First-principles data

Calculations on a neutral Sb atom on N's site in 2×2 Ga adatom structure of clean GaN(0001) (1.05 nm² cell) with HSE06-D3(BJ)//r2SCAN+rVV10 (remark: r2SCAN+rVV10 missed its lab check; a structure isn't fully relaxed; includes a rearrangement of the surface; its electronic state is in doubt) yield a segregation energy from the 6th to the 2nd atomic layer, negative if favorable of -3.04 eV. Calculations on bond scission in SiH₃N(CH₃)₂* to give N(CH₃)₂* and SiH₃* on Si-terminated NbSi₂(101̄2) with a pre-existing Nb adlayer of 16.9 atoms per nm² (1.53 nm² cell) with rev-vdW-DF2 (remark: this method missed its lab check on clean surfaces' barriers; the surface itself rearranges; counts from the reactant's rearranged layer; the layer is metastable; only an estimate, as no saddle converged; the clean surface's value is doubtful) yield a ΔE_TS relative to the clean surface (gas-phase reference for both) of -1.67 eV. With scalar-relativistic LDA, we obtain for the isolated neutral Re–Tl diatomic system (lowest electronic state found, relative to the separate atoms) (remark: not checked against measurements; lacks spin-orbit coupling, which matters here) an interaction energy at a separation of 2 Å of 2.761 eV, an interaction energy at a separation of 2.2 Å of -0.214 eV, an interaction energy at a separation of 2.4 Å of -1.536 eV and an interaction energy at a separation of 2.6 Å of -1.988 eV. With DD-RSH-CAM, we obtain for Pb incorporated on the Al sublattice (Pb(Al)) in InAl₇N₈ [Cm] (an ordered alloy, on the 2a site with 4 N neighbours at a mean 1.91 Å) (remark: spin-orbit coupling matters here, and is left out; a charge may not be stable; this method missed its lab check) a donor level (+/0) above E_v of 3.58 eV, a donor level (+/0) below E_c of 1.63 eV, an acceptor level (0/-) above E_v of 3.82 eV and an acceptor level (0/-) below E_c of 1.40 eV.